| compound | symmetry | method | remark | mixing energy relative to CaSiO3 and CaGeO3 in the Pm-3m structure [meV/atom] |
|---|---|---|---|---|
| cubic Ca2SiGeO6 | Fm-3m, no. 225 | DFT (LDA) | doubtful: the cell and its end members may not have kept one structure | 1.517 |